Formula & Space group & System & Functional & Grain-interior phonon thermal conductivity parallel to a at 100 nm grain size [W/mK] & b-axis κ_ph within one 100 nm crystallite [W/mK] & κ_L along c in a single 100 nm grain [W/mK] \\
\hline
YZnPO & R3̄m, No. 166 & 600 K & r2SCAN & 3.3 & 3.3 & 1.9 \\
intermetallic FeAl₃ & P4₂/mnm, No. 136 & 600 K & r2SCAN & 3.6 & 3.6 & 2.9 \\
CdSnAsP & I2₁2₁2₁, No. 24 & 600 K & r2SCAN+rVV10 & 2.1 & 2.3 & 2.0 \\
CaNi(AsO₄)(OH) & P2₁2₁2₁, No. 19 & 600 K & r2SCAN+U & 1.9 & 1.7 & 2.0 \\
MgSiP₂ & Pna2₁, No. 33 & 600 K & r2SCAN & 5.2 & 5.8 & 5.2 \\
LaFeTeO6 & P-31c & at 300 K & r2SCAN+U & 4.7 & 4.7 & 3.8 \\
BaB₅O₇F₃ & Cmc2₁, No. 36 & 300 K & r2SCAN & 1.2 & 0.52 & 1.5 \\
strontium calcium oxide (Sr₄CaO₅) & I4/m, No. 87 & 300 K & r2SCAN & 3.2 & 3.2 & 3.5 \\